crystal; symmetry; system; functional; remark; result
adsorbate-free Ru(0001); -; band of the antisymmetric C-H stretch of CH3 bonded to C (2 modes per cell) at the reacting site after the step EtSH → SEt* + H* (EtSH dissociates at a bond to H), 1.0 nm² supercell; DFT-PBEsol; "not checked against measurements; the product may have lower forms"; absolute IR intensity A per cell (E-field perpendicular to the surface) 3.2 km/mol
O vacancy with one extra H atom near the interface between (001)-oriented bixbyite In2O3 and an amorphous Al2O3 overlayer; -; in the amorphous Al2O3, 5.2 Å away from interface 1; HISS; "one site in one model; the defect moves or rebonds away from this site; a lower structure may be missing; the passivant doesn't stay bonded at the defect; includes a wider rearrangement of the stack; not checked against measurements"; "BE w.r.t. free H atom (EF at bixbyite In2O3 VB edge, positive = bound) 6.32 eV; energy cost of removing the bound H as a free atom with EF at mid-gap of bixbyite-phase In2O3 4.54 eV; energy gain on capture of a neutral H atom from vacuum (Fermi level at the CBM of In2O3 in the bixbyite structure, positive if exothermic) 2.77 eV"
yttrium and phosphorus co-doped tetragonal-phase HfO2 (P42/nmc), at 6.25% and 6.25% of cation sites, respectively; -; 0 GPa, Hf28Y2P2O64 quasirandom supercell, single configuration; DFT (LDA); "the same calculation in r2SCAN+rVV10 missed its lab check; the tetragonal cell is distorted, and is tetragonal only on average"; energy above the polar orthorhombic phase (Pca2_1) -98.2 meV per formula unit
freestanding (11-20)-oriented α-Ga2O3 (corundum structure, R-3c) film 4 cation layers thick; -; indexed with a = 5.0 Å, b = 5.0 Å, c = 13.4 Å, no adsorbates; one-shot HSE06 on r2SCAN+rVV10 orbitals and geometries; "this method missed its lab check; the k-mesh can miss a band edge"; ionization energy from the bulk VBM averaged over both surfaces 9.12 eV
corundum (alumina); -; Te-on-O substitution, net spin moment: 1 μB for charge +1, 0 μB for charge 0; DFT-r2SCAN; such values missed their lab check; "lattice relaxation energy in charge state +1, starting from the relaxed structure of charge state 0 1.24 eV; SHR in charge state +1, from the geometry of charge state 0 28; effective mode energy in charge state +1, one-dimensional +1/0 configuration coordinate 35 meV; lattice relaxation energy in charge state 0, starting from the relaxed structure of charge state +1 1.34 eV; SHR in charge state 0, from the geometry of charge state +1 31; effective mode energy in charge state 0, one-dimensional +1/0 configuration coordinate 34 meV"
amorphous InGaZnO_x (In/Ga/Zn molar ratio 1/3/2); -; "Ga atom (neighbours O at 1.82, 1.84 and 1.86 Å; H at 1.60 Å; nearest metal Zn at 2.99 Å; 1.6 Å from the defect) at an O vacancy with one H 2.2 Å away (charge -1; as H on metal; the missing O was bonded to 3 Ga; the metals nearest to the vacant site are Ga at 1.6 Å, Ga at 1.6 Å, Ga at 2.5 Å, Ga at 3.2 Å and Ga at 3.3 Å)"; r2SCAN ΔSCF; "not checked against measurements; a learned potential made the glass; metals trap two of the electrons, and in HSE06 such forms are almost never as stable as charge +1; without the cell's charged background, about 0.2 eV higher per unit of positive charge"; ΔBE(Ga 2p) relative to the Ga mean in the defect-free film -0.30 eV
HZO (HfZrO4); Pc, no. 7; C-on-O substitution next to an Y-on-Zr substitution, polar orthorhombic, layer-by-layer Hf/Zr ordering on (001), defect charge +1, O site (nearest neighbors: 2 Zr at 2.04–2.16 Å, 1 Hf at 2.13 Å); DFT-r2SCAN; -; "net atomic charge from Bader analysis for one Hf atom 2.9 Å from the center of the defect 2.60 e; net atomic charge from Bader analysis for one O atom 2.9 Å from the center of the defect -1.35 e; net atomic charge from Bader analysis for one O atom 3.0 Å from the center of the defect -1.35 e; net atomic charge from Bader analysis for one Zr atom 3.0 Å from the center of the defect 2.63 e; average net Bader charge of 3 oxygen atoms at a distance of 3.2 Å from the defect centre -1.34 e; net atomic charge from Bader analysis for one O atom 3.3 Å from the center of the defect -1.33 e"
F-terminated monoclinic HfO2(001) (7.6 bridging F/nm²); -; "surface O atom (bonded to 2 Hf, and to Mo of the adsorbate; 0.3 Å below the adsorbate-free surface's top heavy atom) beside intact adsorbed MoF6, areal coverage of 0.95 per square nanometer"; r2SCAN+rVV10; "one of several forms of this termination; the surface is metastable, as it has a lower form; partly dissociated, with a bond stretched by over 18%; at best metastable, as a reacted form is lower"; "minimum O–Hf bond length 2.13 Å; longest O–Hf bond 2.14 Å; O(surface)-Mo(adsorbate) bond distance 1.84 Å"